DFT results

- CuS2O7 in P-1, under an applied pressure of 3 GPa: B3PW91 calculated bandgap energy 3.88 eV
- Al2B4As3PSb2 in Cm, -3% uniaxial strain along [010]: PBEsol calculated bandgap energy 0.00 eV
- LiS8 in Cm, at 4.5 GPa: r2SCAN calculated bandgap energy 0.00 eV
- ZrTaSTe3 in P3m1: HSEsol calculated bandgap energy 0.00 eV